{"compound": "Si: silicon with 1 Li and 1 H added, and 1 Si removed, in charge state −2, structure 03c713", "method": "PBEsol", "energy from the start [eV]": -0.34}